DFT results

Formula; Space group; System; Method; Remark; Result
PbBi; P21/m; (010) surface, 13.4 Å film; PET-OMAD-S (machine-learned potential); doubtful; surface energy 0.37 J/m²
NaLiCr2F8; Immm; Pb substituting for Cr, 1 in 6; HSE06 hybrid DFT; -; "computed widest gap near the Fermi level 3.344 eV; computed gap between filled and empty levels 0.834 eV; net spin moment of the cell 14 μB; largest spin moment on one atom 2.412 μB"